First-principles data

LiSi2N3 (Cmc21, no. 36) | MPB, on r²SCAN with the gap of HSE06 | smallest distance between the centers of two waveguides for 633 nm light 1171 nm
Mg4TeSe3 (R3m, no. 160) | MPB, on r²SCAN+rVV10 with the gap of HSE06 | smallest distance between the centers of two waveguides for 633 nm light 903 nm
Mg4Se3S (R3m, no. 160) | MPB, on r²SCAN+rVV10 with the gap of HSE06 | smallest distance between the centers of two waveguides for 633 nm light 1005 nm